Calculated properties

Ba₂O₆RuV (P4/mmm), [100], [001] shear strain component = +2.4% by PET-OMat-S (machine-learned potential) => total energy per atom referenced to zero strain 2.203 meV/atom, shearing stress 2.270 GPa
N₃Nb₂Ta (P3m1) by r²SCAN+rVV10 => density of states N(E) averaged over approximately EF ± 0.4 eV 0.267 states/eV per atom